DFT results

r2SCAN+rVV10 run on Cs2Pb2SeS2 (C2/m) finished: average QTAIM atomic volume of Cs = 37.6 Å3, average QTAIM atomic volume of Pb = 29.3 Å3, average QTAIM atomic volume of Se = 38.6 Å3, average QTAIM atomic volume of S = 35.8 Å3
DFT (r2SCAN) run on TiTaC2 (P4/mmm) finished: average QTAIM atomic volume of Ti = 7.9 Å3, average QTAIM atomic volume of Ta = 10.5 Å3, average QTAIM atomic volume of C = 12.1 Å3
DFT (r2SCAN) run on La2Cu4AlSn3 (P-4m2) finished: average QTAIM atomic volume of La = 23.0 Å3, average QTAIM atomic volume of Cu = 17.9 Å3, average QTAIM atomic volume of Al = 14.7 Å3, average QTAIM atomic volume of Sn = 24.7 Å3
DFT (r2SCAN) run on Ba5ScTi4O15 (Cm) finished: average QTAIM atomic volume of Ba = 21.0 Å3, average QTAIM atomic volume of Sc = 8.2 Å3, average QTAIM atomic volume of Ti = 7.1 Å3, average QTAIM atomic volume of O = 12.8 Å3
DFT (r2SCAN) run on K2UAs2O9 (Pmmn) finished: average QTAIM atomic volume of K = 21.0 Å3, average QTAIM atomic volume of U = 15.1 Å3, average QTAIM atomic volume of As = 8.5 Å3, average QTAIM atomic volume of O = 17.7 Å3
DFT (r2SCAN) run on LaIrGa6 (P4/mmm) finished: average QTAIM atomic volume of La = 23.0 Å3, average QTAIM atomic volume of Ir = 23.2 Å3, average QTAIM atomic volume of Ga = 17.5 Å3
r2SCAN+U+rVV10 run on Cs2GaTiI6 (Immm) finished: average QTAIM atomic volume of Cs = 42.3 Å3, average QTAIM atomic volume of Ga = 20.8 Å3, average QTAIM atomic volume of Ti = 11.7 Å3, average QTAIM atomic volume of I = 49.5 Å3
r2SCAN+U run on Tl3Mg2CoF9 (P-3m1) finished: average QTAIM atomic volume of Tl = 23.5 Å3, average QTAIM atomic volume of Mg = 4.6 Å3, average QTAIM atomic volume of Co = 9.2 Å3, average QTAIM atomic volume of F = 13.0 Å3
r2SCAN+rVV10 run on Rb3HClF (P21/m) finished: average QTAIM atomic volume of Rb = 28.7 Å3, average QTAIM atomic volume of H = 22.6 Å3, average QTAIM atomic volume of Cl = 38.3 Å3, average QTAIM atomic volume of F = 19.4 Å3
DFT (r2SCAN) run on Ag2UO2(PO4)2 (C2/m) finished: average QTAIM atomic volume of Ag = 16.2 Å3, average QTAIM atomic volume of U = 15.5 Å3, average QTAIM atomic volume of P = 2.9 Å3, average QTAIM atomic volume of O = 16.1 Å3
DFT (r2SCAN) run on MoPt6Au (P4/mmm) finished: average QTAIM atomic volume of Mo = 11.9 Å3, average QTAIM atomic volume of Pt = 16.0 Å3, average QTAIM atomic volume of Au = 16.1 Å3
DFT (r2SCAN) run on SrAl2Si2O8 (P-3c1) finished: average QTAIM atomic volume of Sr = 17.8 Å3, average QTAIM atomic volume of Al = 3.5 Å3, average QTAIM atomic volume of Si = 2.8 Å3, average QTAIM atomic volume of O = 17.7 Å3
DFT (r2SCAN) run on LaRhIrGa2 (I-4m2) finished: average QTAIM atomic volume of La = 21.2 Å3, average QTAIM atomic volume of Rh = 19.6 Å3, average QTAIM atomic volume of Ir = 22.7 Å3, average QTAIM atomic volume of Ga = 15.3 Å3
DFT (r2SCAN) run on Ca5Mg2In (Pbam) finished: average QTAIM atomic volume of Ca = 19.4 Å3, average QTAIM atomic volume of Mg = 54.2 Å3, average QTAIM atomic volume of In = 61.1 Å3
DFT (r2SCAN) run on Li4MgN3H3 (Imm2) finished: average QTAIM atomic volume of Li = 3.1 Å3, average QTAIM atomic volume of Mg = 5.4 Å3, average QTAIM atomic volume of N = 20.7 Å3, average QTAIM atomic volume of H = 3.8 Å3
r2SCAN+rVV10 run on K2Pu2ZrSe6 (C2/m) finished: average QTAIM atomic volume of K = 22.1 Å3, average QTAIM atomic volume of Pu = 21.5 Å3, average QTAIM atomic volume of Zr = 13.7 Å3, average QTAIM atomic volume of Se = 38.3 Å3
DFT (r2SCAN) run on Zr2WMn3 (R-3m) finished: average QTAIM atomic volume of Zr = 14.7 Å3, average QTAIM atomic volume of W = 21.1 Å3, average QTAIM atomic volume of Mn = 15.3 Å3
r2SCAN+U run on Ca3MgFe2(CO3)6 (P-1) finished: average QTAIM atomic volume of Ca = 11.9 Å3, average QTAIM atomic volume of Mg = 4.7 Å3, average QTAIM atomic volume of Fe = 9.6 Å3, average QTAIM atomic volume of C = 3.1 Å3, average QTAIM atomic volume of O = 13.8 Å3
DFT (r2SCAN) run on SrNi5Si2 (Immm) finished: average QTAIM atomic volume of Sr = 16.5 Å3, average QTAIM atomic volume of Ni = 13.9 Å3, average QTAIM atomic volume of Si = 12.8 Å3
r2SCAN+rVV10 run on NaTl2SnBr5 (Cmc21) finished: average QTAIM atomic volume of Na = 9.9 Å3, average QTAIM atomic volume of Tl = 32.5 Å3, average QTAIM atomic volume of Sn = 26.3 Å3, average QTAIM atomic volume of Br = 38.5 Å3
r2SCAN+rVV10 run on P (Pmna) finished: average QTAIM atomic volume of P = 20.9 Å3
r2SCAN+rVV10 run on Rb2CaZnAs2 (Ibam) finished: average QTAIM atomic volume of Rb = 30.8 Å3, average QTAIM atomic volume of Ca = 15.1 Å3, average QTAIM atomic volume of Zn = 16.8 Å3, average QTAIM atomic volume of As = 42.3 Å3
DFT (r2SCAN) run on Ti2Ni2Zn (P4/mbm) finished: average QTAIM atomic volume of Ti = 10.1 Å3, average QTAIM atomic volume of Ni = 15.9 Å3, average QTAIM atomic volume of Zn = 16.0 Å3
DFT (r2SCAN) run on CuNiS2 (I-42d) finished: average QTAIM atomic volume of Cu = 12.7 Å3, average QTAIM atomic volume of Ni = 11.9 Å3, average QTAIM atomic volume of S = 21.4 Å3
DFT (r2SCAN) run on TaNiPd2 (I4/mmm) finished: average QTAIM atomic volume of Ta = 13.0 Å3, average QTAIM atomic volume of Ni = 12.2 Å3, average QTAIM atomic volume of Pd = 15.8 Å3
DFT (r2SCAN) run on Ca3CuGa3Si2 (P-62m) finished: average QTAIM atomic volume of Ca = 13.4 Å3, average QTAIM atomic volume of Cu = 19.1 Å3, average QTAIM atomic volume of Ga = 20.9 Å3, average QTAIM atomic volume of Si = 27.6 Å3
DFT (r2SCAN) run on Rh2CuSb (I4/mmm) finished: average QTAIM atomic volume of Rh = 15.8 Å3, average QTAIM atomic volume of Cu = 10.9 Å3, average QTAIM atomic volume of Sb = 15.8 Å3
DFT (r2SCAN) run on AgAlGe2O6 (C2/c) finished: average QTAIM atomic volume of Ag = 19.6 Å3, average QTAIM atomic volume of Al = 3.6 Å3, average QTAIM atomic volume of Ge = 7.8 Å3, average QTAIM atomic volume of O = 16.5 Å3
DFT (r2SCAN) run on RbCa(CO3)F (P-62m) finished: average QTAIM atomic volume of Rb = 25.2 Å3, average QTAIM atomic volume of Ca = 11.5 Å3, average QTAIM atomic volume of C = 3.5 Å3, average QTAIM atomic volume of O = 16.1 Å3, average QTAIM atomic volume of F = 17.5 Å3
r2SCAN+rVV10 run on C6H5ClN4 (P21/c) finished: average QTAIM atomic volume of C = 8.3 Å3, average QTAIM atomic volume of H = 6.2 Å3, average QTAIM atomic volume of N = 13.7 Å3, average QTAIM atomic volume of Cl = 28.2 Å3
DFT (r2SCAN) run on ZrTaRu2 (P4/mmm) finished: average QTAIM atomic volume of Zr = 12.3 Å3, average QTAIM atomic volume of Ta = 14.5 Å3, average QTAIM atomic volume of Ru = 19.5 Å3
DFT (r2SCAN) run on TlIn5S8 (Cm) finished: average QTAIM atomic volume of Tl = 32.6 Å3, average QTAIM atomic volume of In = 15.9 Å3, average QTAIM atomic volume of S = 28.1 Å3